Computed values

double perovskite Ca2FeIrO6 | r2SCAN | mass density 6.22 g cm⁻³ | decomposition energy (negative if stable) 7 meV per atom | E_coh 5.39 eV/atom | D(EF) 0.08 per eV per atom
monoclinic Ba8Fe3N8 (space group #12) | r2SCAN | formation energy per atom -0.7 eV/atom
Lu2HgF8 (space group C2/m) | r2SCAN | net magnetization 0.0 Bohr magnetons per atom
Sr2CaF6 (space group Immm) | DD-r2SCANH with spin-orbit coupling | theoretical VBM–CBM gap 12.4 eV
hexagonal LiScCl2 (space group #194) | HSE06 | theoretical VBM–CBM gap 0.8 eV
CsFeRuAs2 (space group P4/nmm) | r2SCAN | theoretical VBM–CBM gap 0.0 eV
monoclinic Na2Mn5Cl12 (space group #6) | r2SCAN+U+rVV10 (remark: the magnetic order is undecided) | maximum on-site magnetic moment 4.51 μ_B | magnetic polarization J 0.62 T | energy by which FM order is favored over the best competing order 0.0 meV per magnetic atom
rhombohedral Ca2GaTaO6 (space group #148) | r2SCAN | average volume per atom 12 A^3/atom